When a (110) slab of rutile titanium(IV) oxide (P42/mnm) (t_film = 13.0 Å) is calculated with DFT-HSE06, the calculated bandgap energy is 3.6 eV. Experimentally, bulk TiO2 (rutile, P42/mnm) has a band gap of 3.0 eV (direct).
We ran SevenNet-0 (machine-learned potential) on a Cr-on-Si substitution in tetragonal silicon(IV) sulfide (sublattice concentration 1/8) and found that its substitution energy E_sub is 0.9 eV.
We ran r²SCAN+SOC on a Ge-on-Ga substitution in tetragonal PdNiGa (P4/nmm) (sublattice concentration 1/8) (remark: doubtful: it includes the strain energy of another functional's geometry) and found that its substitution energy E_sub is -0.1 eV.
When the (100) surface of Ni5Zn2As (I4/mmm) (9.0 Å film) is calculated with HSE12s, the vacuum work function is 4.5 eV.
When rhombohedral Mg3Ga (R-3m) is calculated with DFT-r2SCAN, the lattice parameter along the a axis is 6.100 angstrom, the cell parameter along the c axis is 29.84 angstrom, the ρ is 2.955 g cm⁻³, the mean distance to the closest neighbouring atom is 3.017 angstrom and the minimum nearest-neighbour distance is 2.990 angstrom.
When a (10-10) slab of rhombohedral Ti2Ni3Cu3 (R32) (t_film = 7.8 Å) is calculated with HISS, the calculated bandgap energy is 0.0 eV.
We ran HISS on a (001) slab of lacunar spinel V4GaSe8 (F-43m) (t_film = 10.0 Å) (remark: doubtful: this k-mesh is coarse for a metal) and found that its CBM depth below vacuum is 5.3 eV.
We ran DFT (LDA) on Br substituting for S in TiS (P63/mmc) (1 in 18) (remark: doubtful: it includes the strain energy of another functional's geometry) and found that its substitution energy E_sub is 2.2 eV.
When a Cd-on-B substitution in monoclinic CsBC4N4 (C2/c) (sublattice concentration 1/4) is calculated with DFT-r2SCAN, the cell spin magnetic moment is 1 μB and the largest local spin magnetic moment μ_spin is 0.112 μB.
We ran DFT-r2SCAN on a Pd-on-Ni substitution (site 2 of 3) in rhombohedral Ba6Ni5O15 (R32) (sublattice concentration 1/5) and found that its lattice parameter along the a axis is 9.955 angstrom, its cell parameter along the c axis is 12.94 angstrom, its average nearest-neighbor distance at the 6-coordinate dopant site is 2.015 angstrom and its volume change per atom is 2.127 %.
When rhombohedral Mg2Cd3SeTe4 (R3m) is calculated with DFT-HSE06, the lattice parameter along the a axis is 4.554 angstrom, the cell parameter along the c axis is 55.56 angstrom, the ρ is 4.869 g cm⁻³, the mean distance to the closest neighbouring atom is 2.749 angstrom and the minimum nearest-neighbour distance is 2.569 angstrom.
We ran DFT-PBEsol on the (100) surface of CaMgGa2Al (I-4m2) (6.4 Å film) and found that its specific surface energy is 1.1 J/m².
We ran DFT-r2SCAN on a (100) slab of orthorhombic VNi5 (Cmmm) (t_film = 3.5 Å) and found that its N(E) within ~0.2 eV of E_F is 1.276 states/eV per atom.
When a (110) slab of cubic MgZrRhZn (F-43m) (t_film = 4.5 Å) is calculated with DFT-r2SCAN, the calculated bandgap energy is 0.0 eV.
We ran DFT-r2SCAN on a neutral vacant Pt site (site 6 of 7) in orthorhombic Pt13Ni3 (Amm2) (in the nickel-rich limit, using a cell of 32 atoms) (remark: doubtful) and found that its defect formation enthalpy ΔH_f is 1.1 eV.
We ran HISS on a (100) slab of tetragonal MoPt4 (I4/m) (t_film = 6.2 Å) and found that its calculated bandgap energy is 0.0 eV.
When a neutral vacant I site in trigonal HfTiI6 (P-31m) (supercell size: 24 atoms) is calculated with DFT-r2SCAN (remark: doubtful: the cells may differ in a second way, such as a distortion that only some of them made, so their differences needn't come from the stated change), the N(E) within ~0.4 eV of E_F is 0.223 states/eV per atom, the spin polarization near E_F is 35.85 %, the cell spin magnetic moment is 4.92 μB and the largest local spin magnetic moment μ_spin is 1.509 μB.
We ran DFT-r2SCAN on a (110) slab of tetragonal Rh8Ni (I4/mmm) (t_film = 22.5 Å) and found that its N(E) within ~0.2 eV of E_F is 1.584 states/eV per atom.
We ran DFT-PBEsol on a neutral vacant Ag site in orthorhombic FeAgCuO4 (Imma) (supercell size: 28 atoms) and found that its average nearest-neighbor outward relaxation at the defect site is -0.021 angstrom and its largest atomic shift in the host crystal is 0.059 angstrom.
When MgY5Sc4 (P4/mmm) is calculated with MACE-MPA-0 (machine-learned potential), the elastic constant C44 is 36.30 GPa, the Voigt-Reuss-Hill Poisson ratio ν_VRH is 0.279, the longitudinal sound speed in the polycrystalline material is 4.345 km/s, the transverse elastic wave velocity in the polycrystal is 2.405 km/s and the θ_D from elastic constants is 261.2 K.
When a neutral vacant Cu site in orthorhombic CsCuS (Cmcm) (supercell size: 36 atoms) is calculated with DFT-HSE06, the cell spin magnetic moment is 1 μB and the largest local spin magnetic moment μ_spin is 0.111 μB.
When a neutral vacant In site (site 2 of 2) in tetragonal In3GaN4 (P-4m2) (relative to the pure elements, supercell of 32 atoms) is calculated with DFT-r2SCAN, the defect formation enthalpy ΔH_f is 6.4 eV.
When a Pb-on-Ga substitution in orthorhombic GaAlB2As4 (Amm2) (sublattice concentration 1/4) is calculated with WC, the calculated electronic gap between occupied and empty levels is 0.000 eV.
When tetragonal LaCo2B2 (I4/mmm) is calculated with DFT-r2SCAN, the N(E) within ~0.2 eV of E_F is 0.413 states/eV per atom.